{"compound": "trigonal Cs2RbO", "space_group": "P-3m1", "method": "r²SCAN, for the best-conducting or the mean polarisation", "photon energy at which transitions between bands give an ε2 of 1 for the best-conducting or the mean polarisation [eV]": 0.31}
{"compound": "Ca5Sm2Rh", "space_group": "C2/m", "system": "(40-1) surface", "method": "DFT-PBEsol", "work function [eV]": 2.90}
{"compound": "hexagonal ScNb3O6", "space_group": "P6322", "method": "r²SCAN, of the electrons alone, at long wavelengths", "refractive index": 3.049, "birefringence": 1.142}
{"compound": "orthorhombic Rb2HfO3(010) surface", "space_group": "Pnma", "method": "DFT-r2SCAN", "ionization energy [eV]": 3.78}